compound  space group  case  theory  remark  result
aqueous reaction of H₃PO₄ with SiF₃–NHSiH₃ (a molecular model of silicon nitride) to cleave the Si–N linkage  -  2 further explicit waters, etchant at 1 mol/L, associative path  ωB97M-V/SMD//B3LYP-D4  this method missed its lab check; no saddle was found, so a constrained structure stands in for it  ΔG(separated reactants → Si-N cleavage TS3) at 25 °C 15.4 kJ mol⁻¹
Sb on Ta's site in amorphous Ru50Ta50  -  mean over sites  RPBE on r2SCAN geometries  not checked against measurements; a learned potential made the glass; only 2 sites gave a value; sites were chosen for an easy hop of the host's atom  Em (hop into adjacent Ta vacancy) 0.39 eV
Si₄O₅N₂/Si(001) stack  -  Si atom (bonded to 4 O at 1.62 to 1.63 Å; 1.8 Å from the defect's centre; 4.2 Å into the amorphous Si4O5N2 from the interface) at an N vacancy (charge 0; spin moment 1 μB; 3.0 Å into the amorphous Si4O5N2 from the interface) in a stack  PBEsol ΔSCF on HSE06 geometries  atoms' shifts narrowly missed their lab check; one small model of the interface; atoms move off their sites; the frozen core made Si's shifts 12% too large in test molecules  Si 2p chemical shift due to initial-state effects, relative to the same atom in the defect-free system 0.05 eV; final-state term of ΔEB(Si 2p) relative to the same atom in the defect-free model 0.10 eV
elementary step SiFCH₃* + * → CH₃* + SiF* on Pt(111)  -  -  harmonic transition-state theory on optB88-vdW//rev-vdW-DF2  the same calculation in rev-vdW-DF2 missed its lab check on barriers  log10 of the rate constant of the forward reaction in s⁻¹ at 200 °C 5.2; log10 of the rate constant of the forward reaction in s⁻¹ at 300 °C 6.4; log10 of the rate constant of the forward reaction in s⁻¹ at 400 °C 7.3; lg(k_rev/s⁻¹) at 300 °C, site-normalised, unit coverages 4.7
diffusion of the pair of substitutional As and a vacancy on Si sites along the coincidence interface of tetragonal MoSi2(110) with Si-terminated 3C-SiC(111)  -  matched at 4:9 surface cells, rotated by 0.1°, SiC strained by -2% and -2.3%  r2SCAN  this method missed its lab check; an idealized interface  E_seg relative to the same defect in bulk MoSi₂ (negative = bound) -1.01 eV
ordered Hf₀.₅Zr₀.₅O₂  #7  fluorine–hydrogen defect pair (F_O–Hᵢ), on the O site with 1 Hf + 2 Zr neighbours at a mean 2.11 Å, net spin 1 μB at charge +1 and 0 μB at charge 0, in a metastable form at charge 0  DD-r2SCAN + one-dimensional multiphonon theory with HSE06 coupling  one charge is never the lowest (negative U); from an extrapolated curve; other routes probably dominate; near or past the s-wave limit, so it only shows fast capture; such values missed their lab check badly, and real capture can be far faster  direct MPE electron capture cross section at 300 K (initial charge +1) 3.9e-14 cm²
unpassivated germanium (100) in the p(2×2) tilted-dimer structure  -  surface Ge atom (bonded to 3 Ge, and to S of the adsorbate; 0.5 Å below the adsorbate-free surface's top heavy atom) beside the adsorbed product of the step H2S → SH* + H* (H2S dissociates at a bond to H), coverage 0.78 per nm²  r2SCAN on r2SCAN+rVV10 geometries  the product may have lower forms  ground-state q_Bader(Ge) 0.34 e; QTAIM charge of Ge in the presence of the core hole, including the hole's charge 0.03 e
amorphous Ga-Zn oxide (Ga:Zn = 2:1)  -  Ga atom (bonded to 4 O; 3.73 Å from the defect) at interstitial H (charge -1; as H on metal; nearest metals Ga at 1.5 Å, Ga at 2.6 Å, Ga at 2.8 Å, Ga at 3.1 Å and Zn at 3.1 Å)  r2SCAN  not checked against measurements; a learned potential made the glass; usually not the lowest form at this charge; includes a lasting rearrangement of the glass; without the cell's charged background, about 0.2 eV higher per unit of positive charge; with the core hole its sign may differ  initial-state Ga 1s core-level binding energy shift relative to the Ga average in the defect-free film -0.02 eV; Ga 1s BE shift (initial state only, same atom, defective minus pristine) -0.18 eV
α-cristobalite SiO₂(101) slab with single (Q3) silanols at a coverage of 4.9 nm⁻²  -  surface O atom (bonded to Si, and to B of the adsorbate; 0.3 Å below the adsorbate-free surface's top heavy atom) beside the adsorbed product of the step O-H* + B(OEt)3 → O-B(OEt)2* + EtOH, coverage 0.61 per nm²  HSE06 ΔSCF on r2SCAN+rVV10 geometries  its lab check passed, but had no case like this; the product may have lower forms  O 1s binding energy (referenced to the vacuum level of the adsorbate-free surface, calibrated to one measured line) 538.01 eV; O 1s binding energy shift relative to the substrate peak 0.06 eV
polar orthorhombic (Pca21) HfO₂ with Ho on 18.8% of the cation sites and compensating vacancies on 4.69% of the O sites  -  stress-free, one quasi-random Hf26Ho6O61 cell  r2SCAN+rVV10  the polar phase is strongly distorted  mass per unit volume 10.095 g/cm3; effective polar optical phonon frequency 266 1/cm
the reaction BH3* + F* → BH2* + HF* on Mo(321) precovered with 10.8 F per nm²  -  1.11 nm² cell  r2SCAN+rVV10//rev-vdW-DF2  the same calculation in rev-vdW-DF2 missed its lab check on clean surfaces' barriers  reverse barrier referenced to the products adsorbed separately 0.46 eV
near-interface V_O–F defect in the SiO₂/GaN(1-100) stack  -  0.7 Å into the amorphous SiO2 from interface 1  HSE06  one site in one model  net spin moment, q = -1 0.00 μB; minimum bond length at the F atom (F–Si bond), charge state -1 1.622 Å; intrinsic atomic orbital (IAO) partial charge of F in charge state -1 -0.47 e
a-InGaZnO₄  -  O atom (bonded to 2 In and 2 Zn; 2.29 Å from the defect) at an O vacancy (charge +2; the missing O was bonded to 4 Zn; nearest metals Zn at 2.3 Å, Zn at 2.4 Å, Zn at 2.4 Å, Zn at 3.3 Å and Zn at 3.4 Å)  HSE06 on r2SCAN geometries  such values missed their lab check; a learned potential made the glass  ¹⁷O C_Q -3.40 MHz
C on Ga's site with added H near the interface of Al2O3 on GaN(0001)  -  1.3 Å into the GaN from interface 1, the Ga face, (0001), of GaN against Al2O3  HSE06  one site in one model; the passivant doesn't stay bonded at the defect; its depth differs with its charge  net spin moment, q = +2 0.00 μB
dissociation of adsorbed CH₃Cl into adsorbed CH₃ and Cl on the Al/Ru-terminated RuAl(110) surface  -  -  rev-vdW-DF2  this method missed its lab check  reaction barrier measured from the adsorbed reactant 0.80 eV; TS energy vs. gas-phase reactant 0.11 eV
gas-phase oxidative-addition pathway from RhH(CO)₃ + H₂S to RhH₂(SH)(CO)₃  -  -  CCSD(T)//ωB97X-D3(BJ)  the same calculation in ωB97M-V missed its lab check on transition metals' reaction enthalpies; the path may end in a higher isomer of the product  molar reaction enthalpy ΔrH at T = 298 K -10.9 kJ mol⁻¹
IrAl  Pm-3m  Br trapped at a vacancy of Al, Br next to 8 Ir and 6 Al, including the vacancy's formation, Br taken from Br2 gas, removed Al referred to the pure element  PBEsol on rescaled r2SCAN geometries  not checked against measurements; the real crystal is probably full of vacancies, unlike this ideal one  solution energy without ZPE correction 5.96 eV; solution energy including r2SCAN zero-point energy 5.98 eV
Ni(iPr-amd)2* → Ni(CH₃CH(CH₃)NC(CH₃)NC(CH₃)CH₃)(iPr-amd)* + H* on Al/Ni-terminated NiAl(110) in the presence of 7.3 preadsorbed CH₃ per nm²  -  1.64 nm² cell, iPr-amd: N,N'-diisopropylacetamidinate  RPBE//rev-vdW-DF2  the reactant is unbound in this method, so this means little  reaction barrier measured from the adsorbed reactant 1.72 eV
InP  #216  Cu_In substitutional defect in the In core of a pure-edge Lomer dislocation, Burgers vector 1/2⟨110⟩, line along ⟨110⟩, glide plane (001), core structure: 5/7 ring, one defect per 16.7 Å of line  HSE06 on r2SCAN geometries  the same calculation in r2SCAN missed its lab check in Si; may be much too strong, as the cell's other dislocations add to the shear; the crystal between the cell's cores is strongly sheared  defect–dislocation interaction energy at defect charge q = 0, with attraction counted as positive 1.61 eV
Al₂SiO₅ (amorphous)  -  reaction Al-O + HCl → Al-Cl + H-O of one molecule with one Al-O bond, at one 1.91 Å bond picked as typical, with the attacked Al bonded to 6 O, and the leaving O to 3 Al at angles of 95° and 164° to the bond  rev-vdW-DF2 on r2SCAN+rVV10 geometries  the same calculation in r2SCAN+rVV10 missed its lab check on reaction energies; a learned potential made the glass; other bonds change too; the search is unsure in glasses with a metal; the molecule falls apart with no barrier  ΔEr with respect to the isolated gas molecule and the empty glass host (exothermic if < 0) 1.11 eV
elementary step cyclo[CH(SiCl₂)CHCHCHCH]* → C5H5* + SiCl₂* on HfSi(210) (Si termination, cell axes b < c < a)  -  -  r2SCAN+rVV10//rev-vdW-DF2  not checked against measurements  reaction energy E_rxn, non-interacting separate adsorbates -0.35 eV
the gas-phase protolysis Ta(NH2)2Br3 + NH3 → Ta(NH2)3Br2 + HBr  -  -  ωB97M-V//ωB97X-D3(BJ)  this method missed its lab check on transition metals' reaction enthalpies  molar reaction enthalpy ΔrH at T = 298 K 46.5 kJ mol⁻¹; reaction Gibbs free energy (T = 100 °C, p = 1 bar) 47.3 kJ mol⁻¹; reaction Gibbs free energy (T = 200 °C, p = 1 bar) 46.9 kJ mol⁻¹; reaction Gibbs free energy (T = 300 °C, p = 1 bar) 46.2 kJ mol⁻¹; reaction Gibbs free energy (T = 400 °C, p = 1 bar) 45.3 kJ mol⁻¹
a-InGaO (In:Ga = 3:1)  -  O atom (of a hydroxyl; neighbours Ga at 1.94 Å (which has 4 O), In at 2.29 Å (5 O), In at 2.35 Å (6 O); H at 0.978 Å; 0.98 Å from the defect) at interstitial H (charge +1; as a hydroxyl; nearest metals Ga at 2.4 Å, In at 2.6 Å, In at 2.7 Å, In at 3.4 Å and In at 3.6 Å)  LAK on r2SCAN geometries  such values missed their lab check; a learned potential made the glass  ¹⁷O C_Q -6.34 MHz; asymmetry parameter η of the electric field gradient tensor 0.55
polar orthorhombic HfO₂  #29  carbon–silicon defect pair (C_O–Si_Hf), charge +4, at a 4-fold site of O, C1 symmetry, local vibrational mode: the 4th highest of 5  r2SCAN  -  fraction of the mode's kinetic energy localized on the defect's Si atom 0.24; fraction of the mode's kinetic energy on an O atom 1.28 Å from the defect's C (larger fraction of 2 such atoms) 0.21; fraction of the mode's kinetic energy on an O atom 1.28 Å from the defect's C (smaller fraction of 2 such atoms) 0.19; modal KE fraction (O neighbour, 1.68 Å from defect Si) 0.12; modal KE fraction (O neighbour, 1.66 Å from defect Si) 0.12; fraction of the mode's kinetic energy localized on the defect's C atom 0.07